crystal, symmetry, case, method, remark, result
Zr3O3N2, Cmcm, "Zr vacancy, site 4c at 0 0.19 0.25", r2SCAN with HSE06 band edges, -, unpaired-electron count n_unp at a net charge of +2 0.00; unpaired-electron count n_unp at a net charge of +1 1; unpaired-electron count n_unp at a net charge of 0 0.00; unpaired-electron count n_unp at a net charge of -4 0.00
Sr4Zr3TiO12, P-1, Ti vacancy, r2SCAN with HSE06 band edges, -, unpaired-electron count n_unp at a net charge of +4 0.00; unpaired-electron count n_unp at a net charge of +3 1; unpaired-electron count n_unp at a net charge of +2 0.00; unpaired-electron count n_unp at a net charge of 0 0.00; unpaired-electron count n_unp at a net charge of -4 0.00
SrSnS3, Pnma, interstitial H, r2SCAN with HSE06 band edges, further charges may be stable, unpaired-electron count n_unp at a net charge of +1 0.00; unpaired-electron count n_unp at a net charge of 0 1
Ag2Al2TeS3, C2, "Te on S's site, site 4c at 0.25 0.29 0.7", r2SCAN with HSE06 band edges, -, unpaired-electron count n_unp at a net charge of +1 1; unpaired-electron count n_unp at a net charge of 0 0.00
LiPrO2, P21/c, Li monovacancy (VLi), r2SCAN with HSE06 band edges, further charges may be stable, unpaired-electron count n_unp at a net charge of 0 1; unpaired-electron count n_unp at a net charge of -1 0.00
SbS2, C2/m, Sb monovacancy (VSb), r2SCAN+rVV10 with HSE06 band edges, further charges may be stable, unpaired-electron count n_unp at a net charge of 0 1; unpaired-electron count n_unp at a net charge of -1 0.00
orthorhombic Ca2Si, Pnma, N on Si's site, r2SCAN with HSE06 band edges, -, unpaired-electron count n_unp at a net charge of +1 0.00; unpaired-electron count n_unp at a net charge of 0 1
scheelite-type strontium molybdate(VI), -, substitutional Nb impurity at the Mo site (NbMo), r2SCAN with HSE06 band edges, further charges may be stable, unpaired-electron count n_unp at a net charge of +1 0.00; unpaired-electron count n_unp at a net charge of 0 1; unpaired-electron count n_unp at a net charge of -1 0.00